DFT results

[r2SCAN] amorphous InGaZnO4 of low density (5.24 g/cm³), O atom (bonded to 1 In and 2 Zn; to 1 In and 3 Zn without the defect; 3.65 Å from the defect) at interstitial H (charge +1; as a hydroxyl; nearest metals Zn at 2.7 Å, Zn at 2.7 Å, Zn at 2.7 Å, Zn at 3.5 Å and In at 3.8 Å) (remark: not checked against measurements; a learned potential made the glass; without the cell's charged background, about 0.2 eV higher per unit of positive charge; with the core hole its sign may differ): initial-state O 1s binding-energy shift (relative to its element's mean in the defect-free film) = -0.38 eV, initial-state O 1s binding-energy shift (relative to the same atom without the defect) = -0.28 eV